{"formula": "bare (110) face of RuAl", "case": "surface Ru atom (bonded to 6 Al and 4 Ru, and to C of the adsorbate; 0.1 Å above the adsorbate-free surface's top heavy atom; one of 2 alike) beside reacted tricarbonyl(2,3-dimethylbutadiene)ruthenium (split into C8H10O2Ru (on Al and Ru) and CO (on Ru)), adsorbate coverage of 1.00 per nm²", "xc": "RPBE ΔSCF on r2SCAN+rVV10 geometries", "remark": "its lab check passed, but had no case like this; other products may be lower", "ΔE_B(Ru 3d5/2) relative to the substrate line [eV]": 0.02}